| formula | space group | functional | shear modulus μ [GPa] | Young's modulus of elasticity [GPa] |
|---|---|---|---|---|
| Rh2FeAl | #123 | r2SCAN | 102 | 264 |
| cubic CoSe2 | Pa-3 | r2SCAN | 56 | 139 |
| rhombohedral Y2Fe17N3 | R-3m | r2SCAN | 88 | 221 |
| ScNiAs | #216 | r2SCAN+rVV10 | 78 | 194 |